Relaxed structures from a DFT study of interstitial Cu at the coherent twin boundary on (111) in BAs (F-43m); a rotation twin

They can include metastable forms, forms that only their symmetry keeps from distorting, and reference structures, such as a clean host or a free molecule. Many lattices were held, and may come from another functional. Learned potentials proposed many of the starting structures, and made any amorphous part.

A periodic cell with the fault and a point defect at one site (144 As, 144 B and 1 Cu atoms, charge +1), relaxed in r2SCAN:
289
Lattice="10.1538 -5.8623 0 0 11.7246 0 0 0 33.2042" pbc="T T T"
As 5.079 -2.932 2.034
As 8.461 -2.931 2.033
As 0 0 2.036
As 3.387 -0.001 2.036
As 6.773 0 2.033
As 1.694 2.93 2.034
As 5.081 2.931 2.033
As 8.463 2.93 2.034
As 0.002 5.859 2.033
As 3.387 5.859 2.033
As 6.769 5.863 2.033
As 1.694 8.791 2.036
B 6.771 -3.909 2.726
B 1.694 -0.978 2.728
B 5.083 -0.977 2.721
B 8.464 -0.978 2.727
B -0.001 1.956 2.721
B 3.39 1.956 2.721
B 6.772 1.953 2.726
B 1.694 4.883 2.726
B 5.079 4.884 2.727
B 8.46 4.886 2.721
B 0.001 7.811 2.721
B 3.387 7.812 2.721
As 6.768 -3.908 4.798
As 10.147 -3.902 4.789
As 1.693 -0.978 4.801
As 5.088 -0.974 4.789
As 8.463 -0.978 4.8
As 10.152 1.943 4.789
As 3.394 1.961 4.789
As 6.772 1.954 4.799
As 1.693 4.883 4.798
As 5.078 4.885 4.8
As 8.452 4.888 4.789
As 3.388 7.805 4.789
B 8.461 -4.885 5.489
B 3.396 -1.96 5.457
B 6.773 -1.956 5.496
B 1.693 0.988 5.457
B 5.08 0.978 5.489
B 8.46 0.975 5.496
B 0.001 3.911 5.495
B 3.386 3.911 5.496
B 6.768 3.906 5.496
B 10.145 3.902 5.457
B 1.693 6.837 5.489
B 5.081 6.837 5.496
As 3.474 -2.006 7.51
As 1.693 1.081 7.51
As 10.064 3.856 7.509
As 8.433 -4.869 7.56
As 6.781 -1.953 7.57
As 10.147 -1.944 7.57
As 5.104 0.993 7.561
As 8.456 0.967 7.57
As 3.391 3.918 7.57
As 6.758 3.909 7.57
As 1.692 6.807 7.56
As 5.082 6.829 7.57
B 10.094 -5.827 8.251
B 5.119 -2.955 8.282
B 8.465 -2.925 8.271
B 3.444 0.034 8.253
B 6.773 -0.005 8.272
B 10.147 0 8.272
B 5.074 2.937 8.272
B 8.421 2.907 8.282
B 1.693 2.98 8.282
B 3.391 5.862 8.272
B 6.765 5.857 8.272
B 1.693 8.725 8.252
Cu 1.689 -0.976 8.716
As 10.123 -5.844 10.409
As 5.082 -2.934 10.373
As 8.457 -2.924 10.367
As 3.414 0.018 10.409
As 6.776 0.001 10.367
As 10.15 -0.006 10.367
As 1.692 2.939 10.373
As 5.08 2.938 10.367
As 8.455 2.928 10.373
As 3.387 5.857 10.367
As 6.761 5.863 10.367
As 1.692 8.76 10.409
B 8.429 -4.866 11.081
B 3.396 -1.961 11.083
B 10.15 -1.955 11.068
B 6.768 -1.95 11.068
B 1.692 0.992 11.083
B 5.108 0.996 11.081
B 8.464 0.976 11.068
B 3.387 3.907 11.068
B 6.769 3.912 11.068
B 10.141 3.902 11.083
B 1.691 6.803 11.081
B 5.073 6.838 11.068
As 8.454 -4.881 13.147
As 3.387 -1.956 13.149
As 6.768 -1.952 13.138
As 10.151 -1.953 13.138
As 1.691 0.983 13.149
As 5.081 0.982 13.148
As 8.46 0.977 13.138
As 3.384 3.91 13.138
As 6.767 3.911 13.138
As 10.148 3.907 13.149
As 1.691 6.834 13.147
As 5.075 6.839 13.138
B 6.762 -3.905 13.831
B 10.149 -3.905 13.83
B 1.691 -0.976 13.828
B 5.079 -0.975 13.831
B 8.46 -0.976 13.827
B 3.386 1.958 13.83
B 6.772 1.958 13.831
B 10.151 1.951 13.83
B 1.69 4.881 13.831
B 5.075 4.886 13.827
B 8.456 4.888 13.83
B 3.384 7.813 13.83
As 6.766 -3.906 15.901
As 10.151 -3.906 15.902
As 1.691 -0.976 15.9
As 5.077 -0.975 15.902
As 8.46 -0.976 15.899
As 3.384 1.956 15.902
As 6.769 1.956 15.901
As 10.152 1.954 15.901
As 1.691 4.885 15.901
As 5.075 4.887 15.899
As 8.459 4.887 15.902
As 3.383 7.816 15.902
B 10.152 -5.861 16.588
B 5.075 -2.93 16.589
B 8.459 -2.929 16.588
B 3.383 0.001 16.588
B 6.769 0.002 16.588
B 10.152 0 16.588
B 1.691 2.932 16.589
B 5.076 2.933 16.588
B 8.46 2.933 16.589
B 3.383 5.862 16.588
B 6.766 5.864 16.588
B 1.69 8.794 16.588
As 5.076 -2.93 18.66
As 8.461 -2.93 18.66
As 0 0.001 18.659
As 3.384 0.001 18.66
As 6.77 0.001 18.66
As 1.692 2.932 18.66
As 5.077 2.932 18.66
As 8.462 2.932 18.66
As 0 5.863 18.66
As 3.384 5.863 18.659
As 6.769 5.864 18.66
As 1.692 8.795 18.659
B 8.461 -4.884 19.347
B 3.384 -1.953 19.348
B 6.769 -1.953 19.348
B 1.692 0.978 19.348
B 5.077 0.978 19.347
B 8.461 0.978 19.348
B 0 3.909 19.347
B 3.384 3.909 19.347
B 6.769 3.909 19.348
B 1.692 6.84 19.347
B 5.076 6.84 19.348
B 0 9.772 19.348
As 8.463 -4.885 21.418
As 3.385 -1.953 21.419
As 6.77 -1.954 21.419
As 1.693 0.977 21.419
As 5.078 0.977 21.418
As 8.463 0.977 21.419
As 0.001 3.908 21.419
As 3.386 3.909 21.418
As 6.77 3.909 21.419
As 1.693 6.84 21.418
As 5.078 6.84 21.419
As 0.001 9.771 21.419
B 6.77 -3.908 22.106
B 1.693 -0.977 22.107
B 5.078 -0.977 22.107
B 8.463 -0.977 22.107
B 0.001 1.954 22.107
B 3.385 1.954 22.106
B 6.77 1.954 22.106
B 1.693 4.886 22.106
B 5.078 4.886 22.107
B 8.462 4.886 22.107
B 0.001 7.817 22.107
B 3.385 7.817 22.107
As 6.771 -3.908 24.176
As 1.694 -0.977 24.177
As 5.079 -0.977 24.176
As 8.464 -0.977 24.176
As 0.002 1.954 24.176
As 3.387 1.954 24.176
As 6.771 1.954 24.176
As 1.694 4.885 24.176
As 5.079 4.885 24.176
As 8.464 4.885 24.176
As 0.002 7.816 24.176
As 3.387 7.816 24.176
B 5.079 -2.931 24.866
B 8.463 -2.931 24.866
B 0.002 0 24.866
B 3.386 0 24.866
B 6.771 0 24.866
B 1.694 2.931 24.866
B 5.079 2.931 24.866
B 8.463 2.931 24.866
B 0.002 5.862 24.866
B 3.386 5.862 24.866
B 6.771 5.862 24.866
B 1.694 8.793 24.866
As 5.079 -2.932 26.958
As 8.464 -2.932 26.958
As 0.002 -0.001 26.958
As 3.387 -0.001 26.958
As 6.771 -0.001 26.958
As 1.695 2.93 26.958
As 5.079 2.93 26.958
As 8.464 2.931 26.958
As 0.002 5.862 26.958
As 3.387 5.862 26.958
As 6.772 5.862 26.958
As 1.695 8.793 26.958
B 6.772 -3.909 27.652
B 1.695 -0.978 27.652
B 5.079 -0.978 27.652
B 8.464 -0.977 27.652
B 0.003 1.954 27.652
B 3.387 1.953 27.652
B 6.772 1.954 27.652
B 1.695 4.885 27.652
B 5.079 4.885 27.652
B 8.464 4.885 27.652
B 0.003 7.816 27.652
B 3.387 7.816 27.652
As 6.772 -3.909 29.719
As 1.695 -0.978 29.72
As 5.079 -0.978 29.719
As 8.464 -0.978 29.719
As 0.003 1.953 29.719
As 3.387 1.953 29.719
As 6.772 1.953 29.719
As 1.695 4.884 29.719
As 5.079 4.884 29.719
As 8.464 4.884 29.719
As 0.003 7.816 29.719
As 3.387 7.816 29.719
B 8.464 -4.886 30.408
B 3.387 -1.955 30.409
B 6.772 -1.955 30.408
B 1.695 0.976 30.409
B 5.08 0.976 30.409
B 8.464 0.976 30.408
B 0.003 3.907 30.408
B 3.387 3.907 30.408
B 6.772 3.908 30.408
B 1.695 6.838 30.408
B 5.079 6.839 30.408
B 0.003 9.77 30.408
As 8.463 -4.886 32.479
As 3.387 -1.955 32.479
As 6.771 -1.955 32.478
As 1.695 0.976 32.479
As 5.079 0.976 32.479
As 8.464 0.976 32.478
As 0.002 3.906 32.478
As 3.387 3.906 32.478
As 6.772 3.908 32.478
As 1.695 6.838 32.479
As 5.079 6.838 32.478
As 0.002 9.769 32.479
B 5.08 -2.932 33.168
B 8.463 -2.932 33.167
B 0.003 -0.001 33.169
B 3.387 -0.001 33.169
B 6.773 0 33.167
B 1.695 2.93 33.168
B 5.08 2.931 33.167
B 8.464 2.93 33.168
B 0.002 5.86 33.167
B 3.387 5.86 33.167
B 6.771 5.862 33.167
B 1.695 8.793 33.169

A periodic cell with the fault and a point defect at one site (144 As, 144 B and 1 Cu atoms, charge +1), relaxed in r2SCAN:
289
Lattice="10.1538 -5.8623 0 0 11.7246 0 0 0 33.2042" pbc="T T T"
As 8.467 -2.939 2.046
As 3.323 -0.037 1.995
As 6.834 -0.037 1.996
As 1.668 2.946 2.036
As 8.488 2.945 2.037
As 5.079 3.005 1.995
As 0.01 5.863 2.046
As 3.382 5.869 2.046
As 6.776 5.869 2.046
As 10.147 5.863 2.046
As 1.691 8.785 2.046
As 5.079 8.765 2.037
B 6.777 -3.909 2.746
B 10.152 -3.913 2.746
B 5.079 -1.034 2.723
B 3.336 1.983 2.722
B 6.821 1.983 2.723
B 1.697 4.891 2.746
B 8.461 4.89 2.746
B 0.006 7.812 2.746
B 3.381 7.816 2.746
B 8.493 -0.995 2.751
B 5.079 4.92 2.751
B 1.665 10.73 2.751
Cu 5.079 0.98 3.439
As 10.145 -3.907 4.82
As 8.469 -0.98 4.822
As 1.687 4.894 4.821
As 5.079 4.891 4.822
As 8.47 4.894 4.821
As 0.012 7.818 4.82
As 3.383 7.807 4.82
As 6.775 7.807 4.82
As 1.689 10.745 4.822
As 5.079 -1.051 4.872
As 3.322 1.992 4.873
As 6.836 1.991 4.873
B 8.464 -4.885 5.517
B 6.797 -1.974 5.529
B 1.663 0.965 5.529
B 8.494 0.965 5.529
B 0.005 3.907 5.517
B 3.382 3.941 5.529
B 6.776 3.941 5.529
B 1.694 6.84 5.517
B 5.079 6.842 5.517
B 0 9.77 5.518
B 3.361 9.75 5.529
B 5.079 0.978 5.575
As 8.463 -4.885 7.59
As 6.777 -1.959 7.598
As 1.686 0.975 7.598
As 5.078 0.978 7.62
As 8.47 0.975 7.598
As 0.002 3.908 7.589
As 3.384 3.917 7.598
As 6.772 3.916 7.598
As 1.694 6.84 7.59
As 5.078 6.84 7.59
As 0.001 9.771 7.59
As 3.38 9.766 7.598
B 5.079 -2.932 8.281
B 8.468 -2.933 8.285
B 3.379 -0.003 8.285
B 6.778 -0.003 8.285
B 1.693 2.932 8.281
B 5.078 2.94 8.285
B 8.464 2.932 8.281
B 0.006 5.86 8.285
B 3.386 5.868 8.285
B 6.771 5.868 8.285
B 10.15 5.86 8.285
B 1.689 8.791 8.285
As 5.078 -2.931 10.375
As 8.464 -2.932 10.377
As 3.383 -0.001 10.378
As 6.773 -0.001 10.378
As 1.693 2.932 10.375
As 5.078 2.935 10.378
As 8.463 2.932 10.375
As 0.003 5.862 10.377
As 3.385 5.866 10.377
As 6.77 5.866 10.377
As 10.152 5.862 10.376
As 1.691 8.793 10.377
B 8.462 -4.885 11.07
B 3.384 -1.955 11.068
B 6.771 -1.955 11.068
B 1.691 0.978 11.068
B 5.078 0.978 11.067
B 8.464 0.978 11.068
B 0.001 3.908 11.069
B 3.384 3.91 11.068
B 6.771 3.91 11.068
B 1.693 6.84 11.07
B 5.077 6.841 11.069
B 0 9.771 11.069
As 8.462 -4.885 13.138
As 3.385 -1.954 13.137
As 6.769 -1.954 13.137
As 1.692 0.978 13.137
As 5.077 0.978 13.136
As 8.462 0.978 13.137
As 0 3.909 13.137
As 3.384 3.909 13.137
As 6.77 3.909 13.137
As 1.692 6.84 13.138
As 5.077 6.841 13.137
As 0 9.771 13.137
B 6.769 -3.908 13.824
B 1.692 -0.977 13.824
B 5.077 -0.976 13.823
B 8.461 -0.977 13.824
B 0 1.955 13.824
B 3.384 1.955 13.823
B 6.769 1.955 13.823
B 1.692 4.886 13.825
B 5.077 4.886 13.824
B 8.462 4.886 13.825
B 0 7.817 13.824
B 3.384 7.817 13.824
As 6.769 -3.908 15.895
As 1.692 -0.977 15.895
As 5.077 -0.976 15.895
As 8.461 -0.977 15.895
As 0 1.955 15.895
As 3.384 1.955 15.894
As 6.769 1.955 15.894
As 1.692 4.886 15.896
As 5.077 4.886 15.895
As 8.461 4.886 15.895
As 0 7.817 15.895
As 3.384 7.817 15.895
B 5.076 -2.931 16.583
B 8.461 -2.931 16.583
B -0.001 0 16.583
B 3.384 0 16.583
B 6.769 0.001 16.583
B 1.692 2.931 16.583
B 5.076 2.931 16.583
B 8.461 2.931 16.583
B -0.001 5.863 16.583
B 3.384 5.863 16.583
B 6.769 5.863 16.583
B 1.692 8.794 16.583
As 5.076 -2.931 18.654
As 8.46 -2.931 18.654
As -0.001 0.001 18.654
As 3.384 0.001 18.654
As 6.768 0.001 18.654
As 10.153 0.001 18.654
As 1.691 2.932 18.654
As 5.076 2.932 18.654
As 8.46 2.932 18.654
As 3.384 5.863 18.654
As 6.768 5.863 18.654
As 1.691 8.794 18.654
B 8.46 -4.885 19.343
B 3.383 -1.954 19.342
B 6.768 -1.954 19.342
B 10.152 -1.954 19.342
B 1.691 0.977 19.342
B 5.076 0.978 19.343
B 8.46 0.978 19.342
B 3.383 3.909 19.342
B 6.768 3.909 19.342
B 10.153 3.909 19.342
B 1.691 6.84 19.342
B 5.076 6.84 19.342
As 8.46 -4.884 21.414
As 3.383 -1.953 21.413
As 6.768 -1.953 21.413
As 10.152 -1.953 21.413
As 1.691 0.978 21.413
As 5.075 0.978 21.414
As 8.46 0.978 21.413
As 3.383 3.909 21.413
As 6.768 3.909 21.413
As 10.152 3.909 21.413
As 1.691 6.84 21.413
As 5.075 6.84 21.413
B 6.767 -3.907 22.102
B 10.152 -3.907 22.102
B 1.691 -0.976 22.101
B 5.075 -0.976 22.102
B 8.46 -0.976 22.102
B 3.383 1.955 22.102
B 6.767 1.955 22.102
B 10.152 1.955 22.102
B 1.69 4.886 22.101
B 5.075 4.886 22.101
B 8.46 4.886 22.102
B 3.383 7.817 22.102
As 6.768 -3.908 24.171
As 10.152 -3.907 24.171
As 1.691 -0.976 24.171
As 5.075 -0.976 24.171
As 8.46 -0.976 24.171
As 3.383 1.955 24.172
As 6.768 1.955 24.171
As 10.152 1.955 24.171
As 1.691 4.886 24.171
As 5.075 4.886 24.171
As 8.46 4.886 24.171
As 3.383 7.817 24.171
B 10.152 -5.862 24.861
B 5.075 -2.931 24.862
B 8.46 -2.931 24.861
B 3.383 0.001 24.862
B 6.767 0.001 24.861
B 10.152 0.001 24.861
B 1.69 2.932 24.862
B 5.075 2.932 24.862
B 8.46 2.932 24.862
B 3.383 5.863 24.861
B 6.767 5.863 24.861
B 1.691 8.794 24.861
As 5.076 -2.932 26.954
As 8.461 -2.931 26.953
As 0 0 26.953
As 3.384 0 26.954
As 6.769 0 26.954
As 1.691 2.931 26.954
As 5.076 2.931 26.954
As 8.461 2.931 26.954
As -0.001 5.863 26.953
As 3.384 5.862 26.953
As 6.769 5.862 26.953
As 1.692 8.794 26.953
B 10.152 -3.908 27.649
B 1.692 -0.977 27.649
B 5.076 -0.977 27.649
B 8.461 -0.977 27.648
B 3.384 1.954 27.649
B 6.769 1.954 27.649
B 1.691 4.886 27.649
B 5.076 4.885 27.649
B 8.462 4.886 27.648
B 0.001 7.817 27.648
B 3.384 7.815 27.648
B 6.769 7.815 27.648
As 10.152 -3.908 29.715
As 1.693 -0.978 29.716
As 5.078 -0.98 29.716
As 8.462 -0.977 29.715
As 3.384 1.955 29.716
As 6.771 1.954 29.716
As 1.691 4.886 29.715
As 5.078 4.885 29.716
As 8.464 4.886 29.715
As 0.003 7.817 29.715
As 3.385 7.813 29.715
As 6.77 7.813 29.715
B 8.462 -4.886 30.409
B 6.771 -1.958 30.403
B 1.69 0.978 30.403
B 5.078 0.977 30.404
B 8.465 0.978 30.403
B 0 3.908 30.407
B 3.383 3.91 30.403
B 6.773 3.91 30.403
B 1.693 6.839 30.409
B 5.078 6.838 30.407
B 0.002 9.77 30.407
B 3.385 9.767 30.403
As 8.463 -4.886 32.481
As 6.772 -1.963 32.472
As 10.153 -1.953 32.478
As 1.686 0.98 32.472
As 5.078 0.976 32.474
As 8.471 0.979 32.472
As 3.379 3.913 32.472
As 6.777 3.913 32.472
As 1.694 6.839 32.481
As 5.078 6.836 32.478
As 0.004 9.771 32.478
As 3.385 9.761 32.472
B 3.381 -0.004 33.14
B 6.776 -0.004 33.141
B 5.078 2.937 33.14
B 8.465 -2.933 33.175
B 1.691 2.932 33.168
B 8.466 2.932 33.169
B 0.003 5.861 33.175
B 3.386 5.864 33.176
B 6.771 5.864 33.176
B 1.692 8.792 33.176
B 5.079 8.79 33.169
B 0 11.723 33.176

A periodic cell with the fault and a point defect at one site (144 As, 144 B and 1 Cu atoms, charge +1), relaxed in r2SCAN:
289
Lattice="10.1538 -5.8623 0 0 11.7246 0 0 0 33.2042" pbc="T T T"
As 8.463 -2.934 2.051
As 3.386 -0.003 2.051
As 6.77 -0.003 2.051
As 1.693 2.928 2.051
As 5.078 2.928 2.051
As 8.463 2.928 2.051
As 0.001 5.859 2.051
As 3.386 5.859 2.051
As 6.77 5.859 2.051
As 1.694 8.79 2.051
As 5.078 8.79 2.051
As 0.001 11.722 2.051
B 5.078 -0.98 2.74
B 8.463 -0.98 2.739
B 0.001 1.951 2.74
B 3.386 1.951 2.74
B 6.77 1.951 2.74
B 1.694 4.882 2.74
B 5.078 4.882 2.74
B 8.463 4.882 2.74
B 0.001 7.813 2.739
B 3.386 7.813 2.74
B 6.77 7.813 2.739
B 1.694 10.745 2.739
As 5.078 -0.98 4.81
As 8.463 -0.98 4.81
As 0.001 1.952 4.81
As 3.386 1.951 4.811
As 6.77 1.951 4.811
As 1.694 4.883 4.811
As 5.078 4.883 4.811
As 8.463 4.883 4.81
As 0.002 7.814 4.81
As 3.386 7.814 4.81
As 6.77 7.814 4.81
As 1.694 10.745 4.81
B 6.771 -1.957 5.499
B 1.694 0.975 5.499
B 5.078 0.974 5.5
B 8.463 0.974 5.499
B 0.001 3.906 5.499
B 3.386 3.906 5.499
B 6.771 3.906 5.499
B 1.694 6.837 5.499
B 5.078 6.837 5.499
B 8.463 6.837 5.499
B 0.001 9.768 5.499
B 3.386 9.768 5.499
As 3.386 -1.956 7.568
As 6.77 -1.956 7.568
As 1.693 0.975 7.569
As 5.078 0.975 7.569
As 8.463 0.975 7.568
As 0.001 3.906 7.569
As 3.386 3.906 7.569
As 6.771 3.906 7.569
As 1.693 6.838 7.569
As 5.078 6.838 7.569
As 8.462 6.838 7.568
As 0.001 9.769 7.568
B 5.078 -2.932 8.259
B 8.462 -2.933 8.259
B 3.386 -0.002 8.259
B 6.771 -0.002 8.259
B 1.694 2.929 8.259
B 5.078 2.929 8.259
B 8.464 2.929 8.259
B 0.001 5.861 8.259
B 3.386 5.861 8.259
B 6.771 5.861 8.259
B 1.693 8.793 8.259
B 0 11.723 8.259
As 5.079 -2.93 10.351
As 8.461 -2.933 10.351
As 3.386 -0.001 10.351
As 6.773 -0.002 10.351
As 1.692 2.929 10.351
As 5.08 2.929 10.351
As 8.465 2.929 10.351
As 0.002 5.861 10.351
As 3.386 5.863 10.351
As 6.771 5.861 10.351
As 1.694 8.795 10.351
As 0 11.723 10.35
B 8.462 -4.887 11.048
B 3.386 -1.954 11.048
B 6.771 -1.955 11.049
B 10.152 -1.956 11.044
B 1.691 0.974 11.044
B 5.081 0.974 11.044
B 8.464 0.975 11.048
B 3.386 3.907 11.045
B 6.774 3.906 11.044
B 1.693 6.841 11.044
B 5.079 6.841 11.044
B 0.001 9.77 11.049
As 3.387 -1.952 13.116
As 6.771 -1.954 13.118
As 10.148 -1.957 13.109
As 1.688 0.971 13.109
As 5.086 0.971 13.109
As 8.466 0.975 13.116
As 3.387 3.907 13.112
As 6.779 3.904 13.109
As 1.693 6.847 13.109
As 5.081 6.847 13.109
As 8.462 6.838 13.116
As 0.002 9.77 13.118
B 6.773 -3.908 13.812
B 5.079 -0.979 13.812
B 8.462 -0.976 13.812
B 3.387 1.947 13.778
B -0.001 1.952 13.806
B 6.774 1.952 13.806
B 1.689 4.888 13.778
B 5.084 4.888 13.778
B 8.465 4.886 13.812
B 0 7.817 13.812
B 3.387 7.819 13.806
B 1.694 10.745 13.812
As 3.387 1.88 15.836
As 1.632 4.921 15.836
As 5.142 4.921 15.836
As 6.775 -3.901 15.887
As 10.132 -3.923 15.878
As 5.084 -0.984 15.887
As 8.455 -0.978 15.887
As 6.797 1.939 15.877
As 10.153 1.962 15.887
As 8.473 4.884 15.887
As 3.387 7.844 15.878
As 1.689 10.74 15.887
B 5.085 -2.931 16.587
B 8.46 -2.927 16.587
B 3.387 -0.035 16.592
B 6.769 -0.006 16.587
B 10.126 0.017 16.591
B 1.645 2.902 16.563
B 5.129 2.902 16.563
B 8.467 2.936 16.587
B 3.387 5.918 16.563
B 6.801 5.879 16.592
B 1.689 8.794 16.587
B 0.005 11.719 16.587
Cu 3.387 3.907 17.283
As 5.083 -2.922 18.661
As 8.453 -2.933 18.662
As 3.387 -0.007 18.663
As 6.778 -0.009 18.662
As 10.151 0.002 18.663
As 1.63 2.893 18.714
As 5.144 2.893 18.713
As 8.474 2.93 18.662
As 3.387 5.936 18.713
As 6.777 5.865 18.663
As 10.15 5.854 18.662
As 1.691 8.803 18.662
B 8.466 -4.884 19.359
B 6.771 -1.954 19.359
B 10.126 -1.942 19.37
B 1.69 0.944 19.37
B 5.083 0.944 19.37
B 8.461 0.978 19.359
B 3.387 3.908 19.417
B 6.802 3.92 19.37
B 1.668 6.859 19.371
B 5.105 6.859 19.37
B 0.002 9.77 19.359
B 3.387 9.767 19.359
As 8.464 -4.886 21.433
As 3.387 -1.956 21.432
As 6.771 -1.955 21.433
As 10.148 -1.953 21.441
As 1.693 0.968 21.441
As 5.08 0.968 21.441
As 8.463 0.976 21.432
As 6.779 3.91 21.441
As 1.688 6.843 21.441
As 5.085 6.843 21.441
As 0.002 9.77 21.433
As 3.387 3.907 21.464
B 6.775 -3.907 22.126
B 5.079 -0.983 22.126
B 8.459 -0.976 22.126
B 3.387 1.945 22.127
B 0 1.952 22.122
B 6.772 1.952 22.122
B 10.151 1.956 22.126
B 1.688 4.888 22.127
B 5.086 4.888 22.127
B 8.468 4.887 22.126
B 3.386 7.817 22.123
B 1.694 10.741 22.126
As 6.773 -3.909 24.196
As 5.079 -0.981 24.195
As 8.462 -0.978 24.196
As 3.386 1.95 24.197
As 0.001 1.952 24.194
As 6.771 1.952 24.194
As 1.692 4.885 24.197
As 5.081 4.885 24.197
As 8.465 4.884 24.195
As 0 7.816 24.196
As 3.386 7.815 24.194
As 1.694 10.744 24.196
B 8.464 -2.932 24.884
B 0.003 -0.002 24.884
B 3.386 -0.004 24.885
B 6.77 -0.002 24.884
B 1.693 2.929 24.883
B 5.079 2.929 24.883
B 8.463 2.93 24.884
B 0 5.862 24.885
B 3.386 5.861 24.883
B 6.773 5.862 24.885
B 1.693 8.791 24.884
B 5.079 8.791 24.884
As 8.463 -2.933 26.977
As 3.386 -0.003 26.977
As 6.77 -0.002 26.976
As 1.694 2.928 26.976
As 5.079 2.928 26.976
As 8.463 2.929 26.976
As 0.001 5.86 26.977
As 3.386 5.86 26.976
As 6.771 5.86 26.977
As 1.694 8.79 26.977
As 5.078 8.79 26.976
As 0.002 11.722 26.976
B 6.771 -3.91 27.669
B 5.079 -0.98 27.67
B 8.463 -0.979 27.669
B 0.002 1.952 27.669
B 3.386 1.951 27.668
B 6.771 1.952 27.669
B 1.694 4.883 27.669
B 5.079 4.883 27.669
B 8.463 4.883 27.669
B 0.001 7.814 27.67
B 3.386 7.814 27.669
B 1.694 10.745 27.669
As 5.078 -0.98 29.737
As 8.462 -0.98 29.737
As 0.001 1.951 29.737
As 3.385 1.951 29.737
As 6.77 1.951 29.737
As 1.693 4.882 29.737
As 5.078 4.882 29.737
As 8.462 4.882 29.737
As 0.001 7.813 29.737
As 3.385 7.813 29.737
As 6.77 7.814 29.737
As 1.693 10.744 29.737
B 6.77 -1.957 30.425
B 1.693 0.974 30.425
B 5.078 0.974 30.425
B 8.462 0.974 30.425
B 0.001 3.905 30.425
B 3.386 3.905 30.424
B 6.77 3.905 30.425
B 1.693 6.837 30.425
B 5.078 6.836 30.425
B 8.462 6.837 30.425
B 0.001 9.768 30.425
B 3.385 9.768 30.425
As 6.77 -1.957 32.496
As 1.693 0.974 32.496
As 5.078 0.974 32.496
As 8.462 0.974 32.496
As 0.001 3.905 32.496
As 3.385 3.905 32.496
As 6.77 3.905 32.496
As 1.693 6.836 32.496
As 5.078 6.836 32.496
As 8.462 6.836 32.496
As 0.001 9.767 32.496
As 3.386 9.767 32.496
B 8.463 -2.934 33.184
B 3.386 -0.003 33.184
B 6.77 -0.003 33.184
B 1.693 2.928 33.184
B 5.078 2.928 33.184
B 8.463 2.928 33.184
B 0.001 5.859 33.184
B 3.386 5.859 33.184
B 6.77 5.859 33.184
B 1.694 8.79 33.184
B 5.078 8.79 33.184
B 0.001 11.722 33.184
